formula, space group, case, method, remark, result
In4AlP2Sb3, Imm2, "(010) surface, 8.8 Å film", WC, -, electron affinity χ 4.01 eV
Ga8PAs7, Pmm2, "neutral vacancy on the gallium sublattice (site 5 of 5), 32-atom cell", DFT-LDA, -, calculated E_LUMO − E_HOMO 0.000 eV
VFe4AlSi2, R-3m, -, MVS, -, calculated bandgap 0.21 eV
Ga4BP4Sb, -, "(11-20)-oriented film, about 8 Å thick (on the ordered crystal's own axes), with N for the outermost P", DFT (PBEsol), -, electron affinity χ 4.17 eV
La2Ag3CuAl4, P-4m2, "neutral Cu-on-Ag antisite (4-fold site), 40-atom cell", r2SCAN meta-GGA, -, electronic density of states near the Fermi level (within about 0.4 eV) 0.591 states/eV per atom
ScHfN2, P4/mmm, "substitutional lead impurity at the hafnium site, 1 in 8", DFT (PBEsol), -, ΔE_sub 7.46 eV
SnSi2, P2/m, "neutral hydrogen in an interstitial position, 24-atom cell, Si-rich", vdW-DF3-opt1, doubtful: it includes the strain energy of another functional's geometry, E_f 0.95 eV
In2AsSb, Pm, "substitutional tin impurity at the antimony site (site 3 of 3), 1 in 6", r2SCAN meta-GGA, -, "a 6.409 angstrom; unit-cell parameter b 4.402 angstrom; cell length c 13.48 angstrom; doped-site bond distance d_avg, averaged over the 4 nearest neighbours 2.788 angstrom; relative change in volume per atom -0.228 %"
Ag5Al3, -, "(100)-oriented film, about 9 Å thick ({103} on the underlying tetragonal axes), with Pd for the outermost Ag", HSE12, doubtful, electronic density of states near the Fermi level (within about 0.2 eV) 0.263 states/eV per atom
HfZr2TiO8, C222, -, SCAN, doubtful: it includes the strain energy of another functional's geometry, formation energy per atom -3.71 eV per atom
AgCu8, R-3, -, PET-MAD-S 1.6 (machine-learned potential), without LO-TO splitting, maximum zone-center phonon frequency (no LO-TO splitting) 225 cm^-1
TiSn3S5Se3, P1, "neutral S vacancy (site 3 of 5), 24-atom cell, from the pure elements", optB88-vdW, doubtful: it includes the strain energy of another functional's geometry, E_f 1.67 eV
Ge3Si2, Imm2, "substitutional aluminum impurity at the silicon site (site 2 of 4), 1 in 20", r2SCAN meta-GGA, -, "a 3.945 angstrom; unit-cell parameter b 3.949 angstrom; cell length c 27.89 angstrom; doped-site bond distance d_avg, averaged over the 4 nearest neighbours 2.448 angstrom; relative change in volume per atom 0.480 %"
Y3PtAl3Ge2, P-62m, -, DFT (PBEsol), -, wavenumber of the lowest-lying optical phonon at the Brillouin zone centre (negative if imaginary) 94.92 cm^-1
CrGaSe3, P2_1/m, -, PBEsol+DMFT, -, maximum PM-phase persistent d-shell moment 3.240 μ_B; largest unscreened (instantaneous) d-shell local moment 3.440 μ_B
Bi3SbSe4Cl4, Cm, -, HSE06+D3(BJ), -, calculated bandgap 1.61 eV
hexagonal tungsten disilicide, P6_222, "substitutional phosphorus impurity at the silicon site, 1 in 18", MACE-MPA-0 (machine-learned potential), -, ΔE_sub 0.40 eV
HfZr5N6, P-6m2, "neutral vacancy on the zirconium sublattice (site 3 of 3), 48-atom cell", r2SCAN meta-GGA, -, electronic density of states near the Fermi level (within about 0.4 eV) 0.251 states/eV per atom
La2PdGa10, I4/mmm, "(101) surface, 8.6 Å film", DFT (PBEsol), -, surface energy γ 0.99 J m⁻²
RbTlI2(11-20), R3m, 9.8 Å film, DFT (PBEsol), -, surface energy γ 0.14 J m⁻²
Nb2MoAl3N6, P3m1, "neutral H interstitial, 48-atom cell", DFT (PBEsol), "doubtful: the cells may differ in a second way, such as a distortion that only some of them made, so their differences needn't come from the stated change", electronic density of states near the Fermi level (within about 0.4 eV) 0.454 states/eV per atom
Nb10Si7, P-31m, "neutral niobium interstitial, 34-atom cell", DFT-LDA, "doubtful: the average over energy may be far from the value at the Fermi level itself, and can even change the other way", electronic density of states near the Fermi level (within about 0.4 eV) 0.525 states/eV per atom
Cs3CdBr5, I4/mcm, "substitutional gallium impurity at the cadmium site, 1 in 4", DFT (PBEsol), -, ΔE_sub 1.10 eV
AuCu6Sn5, P-6m2, "substitutional manganese impurity at the copper site (site 1 of 3), 1 in 18", r2SCAN meta-GGA, -, "a 4.093 angstrom; cell length c 15.18 angstrom; doped-site bond distance d_avg, averaged over the 8 nearest neighbours 2.701 angstrom; relative change in volume per atom 0.762 %"